Calculations on a surface Al atom (bonded to 5 O, and to S of the adsorbate; 2.0 Å below the adsorbate-free surface's top heavy atom) beside intact adsorbed EtSH on amorphous Al2O3 with 7.2 OH per nm² (coverage 0.90 per nm²) with HSE06 ΔSCF on r2SCAN+rVV10 geometries (remark: its lab check passed, but had no case like this; one small patch, and a learned potential made the glass; the surface is metastable, as it has a lower form) yield a XPS chemical shift of Al 2p3/2 from the substrate component of 0.65 eV.
With PBEsol ΔSCF on r2SCAN+rVV10 geometries, we obtain for a surface Al atom (bonded to 6 Ru and 3 Al, and to N and C of the adsorbate; 0.3 Å below the adsorbate-free surface's top heavy atom) beside intact adsorbed pyridine on clean (110) surface of RuAl (adsorbate coverage of 1.00 per nm²) (remark: its lab check passed, but had no case like this) a XPS chemical shift of Al 2p3/2 from the substrate component of 0.49 eV.